First-principles data

1. (1 0 0) MnCr2WO8 surface (Cmmm, No. 65), d_slab = 9.5 Å: WC (remark: not the ground state) density of states within about 0.2 eV of the Fermi level 0.439 states/eV per atom, spin polarisation near the Fermi level 89.73 %, largest spin moment on one atom 4.094 μB